We ran PET-OMat-S (machine-learned potential) on the (010) surface plane of HgAg₂GeS₃Se [Cm, #8] (film 4.0 angstroms in thickness) and found that its surface energy σ is 0.29 J/m². We ran TM on the (100) surface plane of Al₃Ga₈ [C2/m, #12] (film 4.3 angstroms in thickness) (remark: doubtful: it includes the strain energy of another functional's geometry) and found that its surface energy σ is 0.99 J/m². When the (110) surface plane of MoV₃ [Fm3̄m, #225] (film 4.2 angstroms in thickness) is calculated with GGA-PBEsol, the surface energy σ is 2.86 J/m². When the (010) surface plane of AlGaS₂Se [Cm, #8] (film 11.2 angstroms in thickness) is calculated with MS-PBEl (remark: doubtful: it includes the strain energy of another functional's geometry), the surface energy σ is 0.27 J/m². When the (100) surface of MoPt3 [I4/mmm] (7.7 Å film) is calculated with BLYP (remark: doubtful: it includes the strain energy of another functional's geometry), the surface energy σ is 1.44 J/m². When the (101) surface plane of PdRhLa₄ [P4/mcc, #124] (film 4.7 angstroms in thickness) is calculated with WC (remark: doubtful: it includes the strain energy of another functional's geometry), the surface energy σ is 0.97 J/m². We ran PET-OMAD-S (machine-learned potential) on the (010) surface of MgSn5Te6 [C2/m] (13.2 Å film) and found that its surface energy σ is 0.33 J/m². We ran r²SCAN+SOC on the (110) surface plane of VNb₅ [C2/m, #12] (film 12.2 angstroms in thickness) (remark: doubtful: it includes the strain energy of another functional's geometry) and found that its surface energy σ is 2.47 J/m². When the (110) surface plane of PtRh [I4₁/amd, #141] (film 8.2 angstroms in thickness) is calculated with r²SCAN, the surface energy σ is 2.40 J/m². We ran r²SCAN+D3(BJ) on the (111) surface plane of Na [Im3̄m, #229] (film 9.6 angstroms in thickness) (remark: doubtful: it includes the strain energy of another functional's geometry) and found that its surface energy σ is 0.32 J/m². When Na (bcc, Im-3m) is measured, the mean surface energy is 0.273 J/m² (polycrystal, ultrasonic measurement). We ran r²SCAN+SOC on the (100) surface plane of Zn₂BaAsSb [P4/nmm, #129] (film 7.3 angstroms in thickness) (remark: doubtful: it includes the strain energy of another functional's geometry) and found that its surface energy σ is 0.49 J/m². When the (101̄0) surface plane of Ni₃Nb₂Si [P6₃/mmc, #194] (film 4.2 angstroms in thickness) is calculated with r²SCAN, the surface energy σ is 2.59 J/m². We ran PET-MAD-S 1.6 (machine-learned potential) on the (010) surface of Ba2GeNAs [P21/m] (6.3 Å film) and found that its surface energy σ is 0.44 J/m². We ran r²SCAN on the (100) surface plane of Al₆NiCo₅ [P2/m, #10] (film 6.0 angstroms in thickness) and found that its surface energy σ is 2.31 J/m². We ran OFR2 on the (001) surface plane of RhAsTe [P2₁3, #198] (film 15.4 angstroms in thickness) (remark: doubtful: it includes the strain energy of another functional's geometry) and found that its surface energy σ is 1.03 J/m². We ran HSE on the (112̄0) surface plane of GaTa₄GeC₂ [P6̄m2, #187] (film 4.7 angstroms in thickness) (remark: doubtful: it includes the strain energy of another functional's geometry) and found that its surface energy σ is 2.55 J/m². When the (100) surface of Nb2Se [C2/m] (6.9 Å film) is calculated with MACE-MPA-0 (machine-learned potential), the surface energy σ is 0.98 J/m². We ran MACE-MPA-0 (machine-learned potential) on the (110) surface plane of RhRuHf₂ [Fm3̄m, #225] (film 9.1 angstroms in thickness) and found that its surface energy σ is 1.63 J/m². We ran r²SCAN+D4 on the (110) surface plane of In₃Cu [P2₁/m, #11] (film 3.5 angstroms in thickness) and found that its surface energy σ is 0.73 J/m². When the (110) surface of CoSn4 [I41/acd] (4.3 Å film) is calculated with SevenNet-l3i5 (machine-learned potential), the surface energy σ is 0.53 J/m². We ran SevenNet-l3i5 (machine-learned potential) on the (101) surface plane of Rb₂TeO₂F₄ [I4/m, #87] (film 5.1 angstroms in thickness) (remark: doubtful) and found that its surface energy σ is 0.11 J/m². We ran HISS on the (100) surface plane of SnPd₄ [Fdd2, #43] (film 9.6 angstroms in thickness) (remark: doubtful: it includes the strain energy of another functional's geometry) and found that its surface energy σ is 1.05 J/m². When the (001) surface plane of YMgGe [I4/mmm, #139] (film 22.7 angstroms in thickness) is calculated with AM05, the surface energy σ is 1.00 J/m². We ran HSE on the (112̄0) surface plane of ZnBeS₂ [Cm, #8] (film 7.2 angstroms in thickness) and found that its surface energy σ is 0.42 J/m². We ran r²SCAN on the (100) surface plane of In₂Ba₃Ge₂ [Immm, #71] (film 11.2 angstroms in thickness) and found that its surface energy σ is 0.74 J/m². When the (100) surface of Y4SiGeS2 [I-4m2] (14.1 Å film) is calculated with MACE-MPA-0 (machine-learned potential), the surface energy σ is 0.79 J/m². When the (110) surface plane of Al₅Ni₃PtIr [P4mm, #99] (film 4.1 angstroms in thickness) is calculated with r²SCAN, the surface energy σ is 1.82 J/m². When the (110) surface plane of Al₅Ni₂Rh₂Ir [P4/mmm, #123] (film 8.3 angstroms in thickness) is calculated with PET-OMat-S (machine-learned potential), the surface energy σ is 1.63 J/m². We ran vdW-DF-cx on the (001) surface of Ag4Cu3 [C2/m] (15.1 Å film) (remark: doubtful: it includes the strain energy of another functional's geometry) and found that its surface energy σ is 1.39 J/m². We ran r²SCAN+rVV10 on the (112̄0) surface plane of GaB₃N₃P [P3m1, #156] (film 4.3 angstroms in thickness) and found that its surface energy σ is 0.97 J/m². We ran GGA-PBEsol on the (100) surface plane of Ni₇Ge₂Si [I4/mmm, #139] (film 3.6 angstroms in thickness) and found that its surface energy σ is 1.96 J/m². We ran r²SCAN on the (100) surface plane of GaMgNO [Pca2₁, #29] (film 8.4 angstroms in thickness) and found that its surface energy σ is 1.66 J/m².